Calculated properties

r2SCAN+rVV10 predicts that a top Y atom (originally bonded to 5 O) carrying 1 acac (the surface has 1 H on its O atoms) on bare bixbyite-type Y2O3(111) (lateral cell area of 1.94 nm²) (remark: a state may be metastable) has a Bader charge of the Y atom of 2.21 e, a total Bader charge of the ligands of -0.88 e, an outward displacement of the Y atom of 0.02 Å, a length of the Y atom's shortest bond to the surface of 2.19 Å and a number of the Y atom's remaining bonds to the surface of 5.